amorphous Ga-Zn oxide (Ga:Zn = 1:1), O atom (bonded to 2 Ga and 1 Zn; 2.53 Å from the defect) at an O vacancy holding two H (charge 0; as two H on metals; the missing O was bonded to 2 Ga and 2 Zn; nearest metals Ga at 1.9 Å, Zn at 2.3 Å, Zn at 2.7 Å, Zn at 3.0 Å and Ga at 3.0 Å) by HSE06 on r2SCAN geometries (remark: such values missed their lab check; a learned potential made the glass) -> ¹⁷O NMR quadrupolar coupling parameter C_Q 4.78 MHz
AlHCl2* → AlCl2* + H* step on the Al-terminated γ-TiAl(110) slab by harmonic transition-state theory on rev-vdW-DF2 (remark: this method missed its lab check on barriers) -> lg(k_fwd/s⁻¹) at 200 °C 12.5, lg(k_fwd/s⁻¹) at 300 °C 12.6, lg(k_fwd/s⁻¹) at 400 °C 12.7, log10(k_rev/s⁻¹) at 300 °C, per site at unit coverages 8.1, common logarithm of the reaction probability per molecule striking the surface from the gas at 300 °C 0.0
isolated Al⁰–Te⁰ atom pair, lowest state identified, atoms colliding head-on, vs. initial relative kinetic energy by scalar-relativistic MP2 (remark: not checked against measurements) -> closest-approach distance at 1 eV 1.823 angstrom, closest-approach distance at 3 eV 1.745 angstrom, closest-approach distance at 10 eV 1.576 angstrom, closest-approach distance at 30 eV 1.334 angstrom, closest-approach distance at 100 eV 1.030 angstrom, closest-approach distance at 300 eV 0.790 angstrom
CF2 adsorbed on bare RuAl(110), coverage 1.00 per nm², intact by r2SCAN+rVV10 (remark: at best metastable, as a reacted form is lower in r2SCAN+rVV10) -> slab deformation energy 0.18 eV, E(adsorbate in adsorbed geometry) − E(relaxed free adsorbate) 0.26 eV, interaction energy between the deformed adsorbate and the deformed surface -3.55 eV, non-local dispersion part of the adsorption energy -0.20 eV, change in zero-point energy upon adsorption 0.04 eV, highest-frequency harmonic mode of the adsorbate 943 cm^-1